Calculated properties

Compound & System & Method & Ru-C separation at the saddle point for the dissociating bond [angstrom] & Imaginary frequency of the transition state (magnitude, rigid slab) [1/cm] & net QTAIM charge on the adsorbate in the transition state [e] & Zero-point vibrational energy correction to the forward reaction barrier [eV] \\
\hline
surface reaction Ru(CO)5_ads → Ru(CO)4_ads + CO_ads on Ru(0001) with an O precoverage of 10.1 × 10¹⁴ atoms/cm² & periodic surface cell of 1.59 square nanometres & rev-vdW-DF2 & 2.85 & 53 & -0.05 & -0.02 \\